{"formula": "Ce1 La1 Si4", "sg": "P6/mmm, #191", "xc": "DFT (PBE)", "ρ [g/cc]": 5.24, "ΔE vs. competing phases [meV per atom]": 21, "cohesive energy Ec [eV atom⁻¹]": 5.11, "Fermi-level density of states [per eV per atom]": 0.95}